r2SCAN+rVV10 predicts that a t-HfO2 (112) slab in vacuum (P42/nmc, 3 cation layers) (3.6 x 3.6 x 5.2 Å reference cell for hkl, uncovered surfaces, symmetry kept fixed) (remark: the same calculation in HSE06 missed its lab check; keeps its phase only while its symmetry is held; the k-mesh can miss a band edge) has an ionisation energy (from the bulk band edge, mean of both faces) of 6.62 eV.